PBEsol+U, on the structure from r2SCAN, of the electrons alone, at long wavelengths gives Ruddlesden-Popper Sr3Mn2O7 a refractive index of 2.718 and a birefringence of 0.289.
HSE06, on the structure from r2SCAN+U, of the electrons alone, at long wavelengths predicts that the cobalt titanium tantalum oxide CoTiTa2O8 (Immm) has a refractive index of 2.271 and a birefringence of 0.329.